Calculated properties

r2SCAN gives a Ga atom (bonded to 4 O at 1.79 to 1.87 Å) in low-density non-crystalline InGaZnO4 (mass density 5.24 g/cm³) (quenched sample no. 2, free of defects) (remark: such values missed their lab check; a learned potential made the glass) a quadrupole coupling C_Q of ⁷¹Ga of -19.8 MHz and a field-gradient asymmetry η of 0.89.